Relaxed structures from a DFT study of these cases:
- the reaction NH2(surface) + HBr(g) → Br(surface) + NH3(g) on a rearranged form of amorphous Si3N4 with NH2 and NH, after replacing 0.9 NH2 per nm² by Br
- the reaction NH2(surface) + 1/2 Br2(g) → Br(surface) + 1/2 N2(g) + H2(g) on a rearranged form of amorphous Si3N4 with NH2 and NH, after replacing 0.9 NH2 per nm² by Br
- the reaction NH2(surface) + HBr(g) → Br(surface) + NH3(g) on a rearranged form of amorphous Si3N4 with NH2 and NH, after replacing 1.7 NH2 per nm² by Br
- the reaction NH2(surface) + 1/2 Br2(g) → Br(surface) + 1/2 N2(g) + H2(g) on a rearranged form of amorphous Si3N4 with NH2 and NH, after replacing 1.7 NH2 per nm² by Br
- the reaction NH2(surface) + HBr(g) → Br(surface) + NH3(g) on a rearranged form of amorphous Si3N4 with NH2 and NH, after replacing 2.6 NH2 per nm² by Br
- the reaction NH2(surface) + 1/2 Br2(g) → Br(surface) + 1/2 N2(g) + H2(g) on a rearranged form of amorphous Si3N4 with NH2 and NH, after replacing 2.6 NH2 per nm² by Br
- the reaction NH2(surface) + HBr(g) → Br(surface) + NH3(g) on a rearranged form of amorphous Si3N4 with NH2 and NH, after replacing 3.4 NH2 per nm² by Br
- the reaction NH2(surface) + 1/2 Br2(g) → Br(surface) + 1/2 N2(g) + H2(g) on a rearranged form of amorphous Si3N4 with NH2 and NH, after replacing 3.4 NH2 per nm² by Br

They can include metastable forms and reference structures, such as a clean host or a free molecule. Learned potentials proposed many of the starting structures, and made any amorphous part.

The surface at one coverage (BrH26N45Si31), relaxed in r2SCAN+rVV10 with the first 39 atoms held:
103
Lattice="10.7284 0 0 0.5929 10.8538 0 0 0 29" pbc="T T F"
H 2.188 4.547 2
H 5.754 2.33 2.18
H 10.494 4.261 2.169
H 3.997 7.335 2.398
H 6.981 8.052 2.417
H 3.483 2.948 2.589
H 6.258 10.457 2.727
H 5.228 4.859 2.786
Si 1.007 4.577 2.898
H 1.956 8.568 3.009
H 10.335 1.802 3.179
N 3.734 6.919 3.282
Si 5.192 1.868 3.478
N 3.711 2.662 3.536
N 8.811 6.255 3.483
H 2.967 10.382 3.474
N 5.474 0.144 3.553
H 8.732 0.884 3.605
H 11.187 8.916 3.608
N 0.959 6.191 3.706
Si 7.428 7.49 3.714
N 8.138 0.096 3.828
Si 4.791 5.75 3.882
Si 2.231 7.385 3.867
N 10.335 8.554 4.019
N 1.193 3.546 4.276
Si 10.277 6.88 4.401
N 3.258 10.443 4.433
Si 10.619 2.415 4.501
N 6.178 6.616 4.522
Si 6.697 0.455 4.707
N 6.376 2.136 4.84
Si 2.889 3.427 4.774
Si 9.291 9.658 4.783
Si 8.696 4.95 4.914
N 7.897 8.588 4.904
N 9.094 3.269 4.985
N 3.942 4.813 5.137
N 2.371 7.853 5.543
Si 2.217 0.777 5.619
N 0.494 1.094 5.568
Si 3.505 9.251 5.629
Si 7.535 2.982 5.801
N 9.789 5.959 5.79
N 7.295 4.707 5.949
N 3.036 2.253 6.007
N 5.031 8.655 6.013
Si 6.703 8.974 6.099
Si 6.468 6.211 6.227
N 7.029 10.669 6.313
N 9.611 10.425 6.384
Si 3.984 5.043 6.843
N 3.317 10.514 6.814
Si 10.535 0.147 6.936
Si 1.993 7.026 7.095
N 8.065 2.098 7.21
N 7.078 7.636 7.158
Si 7.765 0.345 7.3
N 2.351 5.289 7.311
N 5.062 6.257 7.252
Si 9.996 5.702 7.456
N 4.655 3.703 7.612
Si 4.742 7.926 7.621
H 5.321 1.038 7.7
Si 3.589 2.414 7.652
N 0.407 6.95 7.745
N 0.957 9.586 7.713
N 10.521 4.062 7.797
N 3.072 7.95 8.122
Si 9.474 2.662 8.188
N 4.529 1.173 8.33
N 10.51 1.275 8.281
Si 1.435 4.195 8.331
Si 4.195 10.627 8.306
H 5.18 3.896 8.453
N 8.644 5.908 8.509
Si 10.754 8.407 8.544
N 2.163 2.657 8.607
Si 7.938 7.439 8.634
N 9.151 8.63 8.742
N 5.144 9.245 8.678
Si 2.158 9.259 8.919
H 6.099 9.513 8.862
N 7.381 0.058 8.973
H 8.389 5.09 9.058
Si 1.225 1.324 9.312
H 6.851 0.826 9.37
N 2.86 10.762 9.392
N 8.778 3.166 9.683
Si 8.331 9.529 9.945
N 1.008 8.577 9.969
N 7.268 8.137 10.079
H 8.184 2.519 10.182
H 9.387 3.651 10.331
Br 1.355 5.064 10.46
H 6.335 8.081 10.454
H 1.2 7.783 10.564
N 0.72 1.549 10.932
H 0.378 2.456 11.216
N 8.909 10.077 11.433
H 9.645 10.774 11.413
H 1.402 1.23 11.607
H 9.09 9.398 12.157

The surface at one coverage (BrH26N45Si31), relaxed in r2SCAN+rVV10 with the first 39 atoms held:
103
Lattice="10.7284 0 0 0.5929 10.8538 0 0 0 29" pbc="T T F"
H 2.188 4.547 2
H 5.754 2.33 2.18
H 10.494 4.261 2.169
H 3.997 7.335 2.398
H 6.981 8.052 2.417
H 3.483 2.948 2.589
H 6.258 10.457 2.727
H 5.228 4.859 2.786
Si 1.007 4.577 2.898
H 1.956 8.568 3.009
H 10.335 1.802 3.179
N 3.734 6.919 3.282
Si 5.192 1.868 3.478
N 3.711 2.662 3.536
N 8.811 6.255 3.483
H 2.967 10.382 3.474
N 5.474 0.144 3.553
H 8.732 0.884 3.605
H 11.187 8.916 3.608
N 0.959 6.191 3.706
Si 7.428 7.49 3.714
N 8.138 0.096 3.828
Si 4.791 5.75 3.882
Si 2.231 7.385 3.867
N 10.335 8.554 4.019
N 1.193 3.546 4.276
Si 10.277 6.88 4.401
N 3.258 10.443 4.433
Si 10.619 2.415 4.501
N 6.178 6.616 4.522
Si 6.697 0.455 4.707
N 6.376 2.136 4.84
Si 2.889 3.427 4.774
Si 9.291 9.658 4.783
Si 8.696 4.95 4.914
N 7.897 8.588 4.904
N 9.094 3.269 4.985
N 3.942 4.813 5.137
N 2.371 7.853 5.543
Si 2.213 0.777 5.619
N 0.49 1.093 5.571
Si 3.506 9.25 5.627
Si 7.536 2.982 5.803
N 9.795 5.953 5.793
N 7.292 4.705 5.942
N 3.031 2.254 6.009
N 5.032 8.655 6.018
Si 6.706 8.969 6.101
Si 6.472 6.211 6.228
N 7.026 10.667 6.312
N 9.605 10.419 6.39
Si 3.982 5.053 6.841
N 3.312 10.512 6.811
Si 10.531 0.142 6.937
Si 1.983 7.032 7.097
N 7.103 7.629 7.148
N 8.064 2.096 7.213
Si 7.758 0.343 7.302
N 2.349 5.299 7.3
N 5.064 6.265 7.253
Si 9.996 5.693 7.463
Si 3.602 2.421 7.646
N 4.662 3.713 7.604
Si 4.727 7.929 7.623
H 5.308 1.018 7.652
N 0.947 9.578 7.71
N 10.534 4.059 7.827
N 0.399 6.952 7.759
N 3.062 7.956 8.125
Si 9.47 2.658 8.209
N 4.539 1.17 8.309
N 10.513 1.263 8.29
Si 4.19 10.633 8.301
H 5.194 3.908 8.44
Si 1.449 4.218 8.351
N 8.629 5.878 8.497
N 2.189 2.678 8.617
Si 7.934 7.411 8.636
Si 10.746 8.409 8.562
N 5.136 9.249 8.676
N 9.144 8.609 8.798
H 6.095 9.521 8.832
Si 2.153 9.274 8.914
N 7.356 0.036 8.971
H 8.483 5.094 9.137
H 6.779 0.783 9.347
Si 1.24 1.366 9.292
N 2.852 10.78 9.381
N 8.734 3.146 9.689
H 7.962 2.578 10.01
N 1.005 8.613 9.982
Si 8.26 9.502 9.955
N 7.226 8.09 10.067
H 9.4 3.263 10.447
Br 1.482 5.142 10.447
H 6.281 8.032 10.411
H 1.198 7.83 10.591
N 0.701 1.846 10.849
H 0.33 1.094 11.415
H 1.364 2.378 11.397
N 8.687 10.064 11.488
H 8.655 0.041 11.582
H 8.835 9.418 12.246

The surface at one coverage (Br2H24N44Si31), relaxed in r2SCAN+rVV10 with the first 39 atoms held:
101
Lattice="10.7284 0 0 0.5929 10.8538 0 0 0 29" pbc="T T F"
H 2.188 4.547 2
H 5.754 2.33 2.18
H 10.494 4.261 2.169
H 3.997 7.335 2.398
H 6.981 8.052 2.417
H 3.483 2.948 2.589
H 6.258 10.457 2.727
H 5.228 4.859 2.786
Si 1.007 4.577 2.898
H 1.956 8.568 3.009
H 10.335 1.802 3.179
N 3.734 6.919 3.282
Si 5.192 1.868 3.478
N 3.711 2.662 3.536
N 8.811 6.255 3.483
H 2.967 10.382 3.474
N 5.474 0.144 3.553
H 8.732 0.884 3.605
H 11.187 8.916 3.608
N 0.959 6.191 3.706
Si 7.428 7.49 3.714
N 8.138 0.096 3.828
Si 4.791 5.75 3.882
Si 2.231 7.385 3.867
N 10.335 8.554 4.019
N 1.193 3.546 4.276
Si 10.277 6.88 4.401
N 3.258 10.443 4.433
Si 10.619 2.415 4.501
N 6.178 6.616 4.522
Si 6.697 0.455 4.707
N 6.376 2.136 4.84
Si 2.889 3.427 4.774
Si 9.291 9.658 4.783
Si 8.696 4.95 4.914
N 7.897 8.588 4.904
N 9.094 3.269 4.985
N 3.942 4.813 5.137
N 2.371 7.853 5.543
Si 2.222 0.778 5.622
N 0.496 1.101 5.579
Si 3.507 9.252 5.63
Si 7.532 2.988 5.793
N 9.786 5.957 5.793
N 7.292 4.706 5.94
N 3.041 2.253 6.006
N 5.032 8.652 6.014
Si 6.704 8.973 6.1
Si 6.465 6.21 6.228
N 7.033 10.667 6.312
N 9.613 10.43 6.382
Si 3.98 5.043 6.845
N 3.324 10.515 6.814
Si 10.536 0.145 6.939
Si 1.991 7.024 7.096
N 7.092 7.628 7.148
N 8.075 2.104 7.201
Si 7.763 0.34 7.305
N 2.341 5.284 7.304
N 5.058 6.259 7.25
Si 9.988 5.711 7.458
N 4.656 3.706 7.613
Si 4.734 7.926 7.623
Si 3.59 2.417 7.655
N 0.404 6.952 7.746
N 0.96 9.59 7.715
H 5.364 1.078 7.804
N 10.501 4.067 7.832
Si 9.488 2.648 8.149
N 3.068 7.951 8.121
N 10.507 1.277 8.3
Si 4.204 10.63 8.308
N 4.518 1.184 8.356
Si 1.439 4.202 8.358
H 5.185 3.897 8.453
N 8.619 5.905 8.496
Si 10.754 8.413 8.547
N 2.157 2.655 8.599
Si 7.938 7.454 8.628
N 9.151 8.643 8.738
N 5.146 9.244 8.673
Si 2.16 9.262 8.925
H 6.096 9.504 8.89
N 7.385 0.066 8.971
Si 1.236 1.325 9.33
H 8.659 5.308 9.316
H 7.046 0.904 9.432
N 2.866 10.763 9.39
Si 8.333 9.541 9.948
N 1.007 8.579 9.968
N 7.275 8.141 10.075
Br 8.531 3.056 10.197
Br 1.408 5.086 10.453
H 6.353 8.068 10.473
H 1.196 7.793 10.572
N 0.735 1.543 10.939
H 0.169 2.337 11.197
N 8.89 10.087 11.438
H 9.564 10.841 11.448
H 1.447 1.373 11.635
H 9.079 9.421 12.171

The surface at one coverage (Br3H22N43Si31), relaxed in r2SCAN+rVV10 with the first 39 atoms held:
99
Lattice="10.7284 0 0 0.5929 10.8538 0 0 0 29" pbc="T T F"
H 2.188 4.547 2
H 5.754 2.33 2.18
H 10.494 4.261 2.169
H 3.997 7.335 2.398
H 6.981 8.052 2.417
H 3.483 2.948 2.589
H 6.258 10.457 2.727
H 5.228 4.859 2.786
Si 1.007 4.577 2.898
H 1.956 8.568 3.009
H 10.335 1.802 3.179
N 3.734 6.919 3.282
Si 5.192 1.868 3.478
N 3.711 2.662 3.536
N 8.811 6.255 3.483
H 2.967 10.382 3.474
N 5.474 0.144 3.553
H 8.732 0.884 3.605
H 11.187 8.916 3.608
N 0.959 6.191 3.706
Si 7.428 7.49 3.714
N 8.138 0.096 3.828
Si 4.791 5.75 3.882
Si 2.231 7.385 3.867
N 10.335 8.554 4.019
N 1.193 3.546 4.276
Si 10.277 6.88 4.401
N 3.258 10.443 4.433
Si 10.619 2.415 4.501
N 6.178 6.616 4.522
Si 6.697 0.455 4.707
N 6.376 2.136 4.84
Si 2.889 3.427 4.774
Si 9.291 9.658 4.783
Si 8.696 4.95 4.914
N 7.897 8.588 4.904
N 9.094 3.269 4.985
N 3.942 4.813 5.137
N 2.371 7.853 5.543
Si 2.222 0.778 5.624
N 0.495 1.103 5.588
Si 3.509 9.249 5.626
Si 7.535 2.985 5.794
N 9.789 5.954 5.793
N 7.292 4.705 5.941
N 3.033 2.258 6.014
N 5.033 8.649 6.012
Si 6.704 8.972 6.1
Si 6.467 6.209 6.229
N 7.031 10.666 6.312
N 9.611 10.427 6.385
Si 3.976 5.047 6.844
N 3.334 10.514 6.808
Si 10.531 0.144 6.941
Si 1.985 7.024 7.093
N 7.096 7.627 7.145
N 8.084 2.097 7.195
N 5.059 6.26 7.249
Si 7.76 0.338 7.306
N 2.336 5.286 7.296
Si 9.986 5.711 7.461
N 4.653 3.713 7.618
Si 4.731 7.923 7.62
Si 3.595 2.422 7.659
N 0.399 6.958 7.746
N 0.96 9.588 7.706
H 5.368 1.087 7.8
N 10.501 4.068 7.848
N 3.065 7.949 8.117
Si 9.477 2.653 8.174
N 10.508 1.274 8.323
Si 4.215 10.631 8.296
N 4.522 1.188 8.354
Si 1.437 4.224 8.376
H 5.188 3.905 8.454
N 8.617 5.907 8.494
Si 10.749 8.419 8.55
N 2.162 2.668 8.619
Si 7.936 7.453 8.629
N 5.143 9.242 8.666
N 9.147 8.645 8.753
Si 2.162 9.262 8.913
H 6.088 9.475 8.929
N 7.386 0.066 8.972
Si 1.263 1.33 9.297
H 8.644 5.301 9.307
H 7.038 0.904 9.429
N 2.866 10.767 9.366
N 1.004 8.607 9.966
Si 8.315 9.541 9.956
N 7.263 8.137 10.071
Br 8.451 3.078 10.164
Br 1.454 5.148 10.432
H 6.352 8.045 10.489
H 1.179 7.848 10.605
Br 0.73 1.666 11.421
H 8.832 0.037 11.53
N 8.818 10.086 11.461
H 8.969 9.439 12.218

The surface at one coverage (Br4H20N42Si31), relaxed in r2SCAN+rVV10 with the first 39 atoms held:
97
Lattice="10.7284 0 0 0.5929 10.8538 0 0 0 29" pbc="T T F"
H 2.188 4.547 2
H 5.754 2.33 2.18
H 10.494 4.261 2.169
H 3.997 7.335 2.398
H 6.981 8.052 2.417
H 3.483 2.948 2.589
H 6.258 10.457 2.727
H 5.228 4.859 2.786
Si 1.007 4.577 2.898
H 1.956 8.568 3.009
H 10.335 1.802 3.179
N 3.734 6.919 3.282
Si 5.192 1.868 3.478
N 3.711 2.662 3.536
N 8.811 6.255 3.483
H 2.967 10.382 3.474
N 5.474 0.144 3.553
H 8.732 0.884 3.605
H 11.187 8.916 3.608
N 0.959 6.191 3.706
Si 7.428 7.49 3.714
N 8.138 0.096 3.828
Si 4.791 5.75 3.882
Si 2.231 7.385 3.867
N 10.335 8.554 4.019
N 1.193 3.546 4.276
Si 10.277 6.88 4.401
N 3.258 10.443 4.433
Si 10.619 2.415 4.501
N 6.178 6.616 4.522
Si 6.697 0.455 4.707
N 6.376 2.136 4.84
Si 2.889 3.427 4.774
Si 9.291 9.658 4.783
Si 8.696 4.95 4.914
N 7.897 8.588 4.904
N 9.094 3.269 4.985
N 3.942 4.813 5.137
N 2.371 7.853 5.543
Si 2.186 0.795 5.595
N 0.471 1.094 5.582
Si 3.489 9.245 5.628
Si 7.532 2.998 5.776
N 9.819 5.94 5.779
N 7.279 4.711 5.919
N 3.069 2.23 6.012
N 5.026 8.707 6.074
Si 6.713 8.978 6.11
Si 6.448 6.212 6.22
N 7.042 10.667 6.289
N 9.62 10.395 6.393
N 3.148 10.498 6.798
Si 3.988 5.044 6.856
Si 10.548 0.083 6.985
Si 1.997 7.049 7.147
Si 7.767 0.388 7.224
N 8.13 2.115 7.154
N 5.041 6.294 7.232
N 7.099 7.628 7.161
N 2.359 5.302 7.334
Si 10.048 5.659 7.428
N 4.675 3.698 7.633
Si 3.674 2.355 7.675
Si 4.787 7.98 7.704
N 10.57 4.024 7.797
N 0.394 6.933 7.806
N 0.823 9.52 7.872
Si 9.531 2.639 8.115
N 3.089 8.002 8.179
Si 4.019 10.592 8.242
N 10.514 1.251 8.309
N 4.499 1.051 8.37
Si 1.492 4.163 8.368
N 8.641 5.777 8.387
H 5.219 3.914 8.46
N 2.201 2.603 8.591
Si 7.861 7.246 8.648
N 5.26 9.425 8.639
Si 10.643 8.311 8.726
N 7.263 0.075 8.839
Si 2.07 9.207 9.044
N 9.009 8.383 9.117
H 8.627 5.143 9.181
Si 6.184 10.812 9.168
Si 1.232 1.319 9.359
H 8.681 9.293 9.427
N 2.788 10.71 9.423
H 7.761 0.569 9.576
N 0.963 8.491 10.096
Br 8.542 3.011 10.153
Br 6.445 6.888 10.343
Br 1.441 5.028 10.458
H 1.14 7.759 10.766
N 0.752 1.563 10.957
H 0.131 2.307 11.233
Br 5.501 0.21 11.371
H 1.449 1.384 11.664
